Computed values

compound  space group  system  functional  remark  result
Os  P63/mmc, hexagonal  under biaxial strain of +3% in the (11-20) plane  SevenNet-l3i5 (machine-learned potential)  -  energy relative to the unstrained cell 42.23 meV/atom; mean in-plane stress, positive in tension 15.45 GPa
ScAlO3  R3c, rhombohedral  -  MACE-MPA-0 (machine-learned potential)  without LO-TO splitting  highest zone-center phonon frequency 694 cm-1
MgCuAl4O8  F-43m, cubic  -  MACE-MPA-0 (machine-learned potential)  without LO-TO splitting  highest zone-center phonon frequency 725 cm-1
PtGeSb2TeSe4  Cm, monoclinic  -  PET-OMat-S (machine-learned potential)  -  formation energy -0.1 eV/atom